{"compound": "Ir_2 on Si(111):CH3, one CH3 per outermost Si atom", "method": "r2SCAN+rVV10", "remark": "this method missed its lab check; reactions weren't searched for, so a lower one may exist", "energy difference E(surface bonds broken) − E(lowest intact form) [eV]": -6.06}
{"compound": "clean Ru(0001)", "system": "reaction Hf(NMe2)4 → C8H23HfN4* + H* (by C-H scission; Hf(NMe2)4 = tetrakis(dimethylamido)hafnium) at a full inhibitor layer of thiophene (bound by thiophene → C4H4S*; 2.5 per nm²), less one molecule per cell,, 1.57 nm² supercell, gas pressure 10 Pa", "method": "transition-state theory on optB88-vdW//r2SCAN+rVV10", "remark": "not checked against measurements; assumes that the H is carried off; with estimated vibrations", "log10 of the site-normalised net rate (s⁻¹) at 150 °C, parallel reactions not considered": 4.0, "log10 of the site-normalised net rate (s⁻¹) at 250 °C, parallel reactions not considered": 2.4, "log10 of the site-normalised net rate (s⁻¹) at 350 °C, parallel reactions not considered": 1.0}
{"compound": "InGaZnO4 (amorphous)", "system": "In atom (bonded to 6 O; 3.81 Å from the defect) at an O vacancy holding one H (charge -1; as H on metal; the missing O was bonded to 3 In and 1 Ga; nearest metals In at 2.1 Å, In at 2.3 Å, Ga at 2.4 Å, In at 2.6 Å and Ga at 3.7 Å)", "method": "r²SCAN", "remark": "not checked against measurements; a learned potential made the glass; metals trap two of the electrons, and in HSE06 such forms are almost never as stable as charge +1; without the cell's charged background, about 0.2 eV higher per unit of positive charge; with the core hole its sign may differ", "initial-state In 1s core-level binding energy shift relative to the In average in the defect-free film [eV]": -0.41, "initial-state In 1s core-level binding energy shift relative to the same atom in the defect-free structure [eV]": -0.12}
{"compound": "monoclinic ZrO2", "space_group": "P21/c", "system": "complex formed by a missing oxygen atom and a missing oxygen atom, charge -1, spin 1/2, on the O site with 4 Zr at a mean 2.21 Å and the O site with 4 Zr at a mean 2.21 Å, about Ci symmetry, nucleus: O with 3 Zr at 2.05 to 2.15 Å, 3.69 Å from the atom with the most spin, mean of 2 alike", "method": "r2SCAN on HSE06 geometries", "remark": "in a test radical the isotropic part was over 25% off the all-electron value", "Fermi contact hyperfine coupling a_iso of ¹⁷O [MHz]": -3.23, "¹⁷O axial hyperfine parameter b with A∥ = a + 2b [MHz]": -0.52}
{"compound": "compacted amorphous SiO2", "system": "one NO molecule, at rest in the lowest-energy site of one cell, centered 2.58 Å from the nearest atom of the pristine glass, shortest contact N–O 2.68 Å", "method": "r2SCAN+rVV10", "remark": "the glass is a bond-switching model; the search can miss sites where the gas takes an electron or reacts", "net charge of the molecule from Bader analysis [e]": -0.03, "guest-to-free-molecule spin moment ratio": 0.97, "molecular bond length [Å]": 1.166, "Δr_max of the host atoms [Å]": 0.19, "glass-network distortion energy ΔE_dist [eV]": 0.06}
{"compound": "clean Cu(111)", "system": "surface Cu atom (bonded to 9 Cu, and to C of the adsorbate; 0.1 Å above the adsorbate-free surface's top heavy atom) beside intact adsorbed hexafluoroacetylacetone (enol), adsorbate coverage of 1.14 per nm²", "method": "PBEsol ΔSCF on r2SCAN+rVV10 geometries", "remark": "its lab check passed, but had no case like this", "Cu 2p3/2 core-electron binding energy (CEBE) from E_F on a scale anchored to one measured line [eV]": 932.85, "ΔE_B(Cu 2p3/2) relative to the substrate line [eV]": 0.04}
{"compound": "amorphous Si2N2O with 1.7 NH2, 3.4 OH and 3.4 NH per nm²", "system": "reaction NH2* + aniline → NHPh* + NH3 (surface group's replacement), 1.18 nm² supercell", "method": "r2SCAN+rVV10", "remark": "not checked against measurements; a higher saddle may lie on the way; its edge-sharing tetrahedra may be unusually reactive; one patch of a glass that a learned potential made", "E_a (from the adsorbed state) [eV]": 1.60, "transition-state energy relative to the separated reactants [eV]": 0.73, "activation barrier for the reverse reaction, starting from the adsorbed products [eV]": 1.38, "effective barrier with desorption included (largest climb from any state to a later one along the reaction path) [eV]": 1.60}
{"compound": "polar orthorhombic (Pca21) ZrO2 with Dy on 6.25% of the cation sites and compensating vacancies on 1.56% of the O sites", "system": "stress-free, one quasi-random Zr30Dy2O63 cell, uniform polarization reversal with oxygen crossing the cation planes, through Pbcm", "method": "LDA", "remark": "the same calculation in r2SCAN+rVV10 missed its lab check; real films switch at far lower fields", "theoretical intrinsic coercivity from the steepest slope of the polarization-reversal path, forward [MV/cm]": 16.0, "intrinsic coercive field from max. dE/dP along the path, backward switching [MV/cm]": 14.7}